DFT results

At the LAK on r²SCAN geometries level, an O atom (bonded to 1 In and 2 Ga; 3.21 Å from the defect) at an O vacancy holding two H (charge 0; as two H on metals; the missing O was bonded to 2 In, 1 Ga and 1 Zn; nearest metals Ga at 1.8 Å, In at 2.2 Å, In at 2.3 Å, Zn at 2.3 Å and In at 3.6 Å) in melt-quenched amorphous InGaZnO4 (quench rate 270 K/ps) (remark: such values missed their lab check; a learned potential made the glass) shows a ¹⁷O NMR quadrupolar coupling parameter C_Q of 4.32 MHz.